DFT results

compound, system, method, remark, stable charge state at the a-InGaZn4O7 VBM [e], stable charge state at the CBM of amorphous InGaZn4O7 [e]
interstitial H near the interface of amorphous Al2O3 on amorphous InGaZn4O7, "6.9 Å into the amorphous InGaZn4O7 from interface 2, bonded to 1 O at charge +1, bonded to 1 In + 1 Zn at charge -1", TASK, one site in one model; shallow levels aren't counted; includes a wider rearrangement of the stack, 1, -1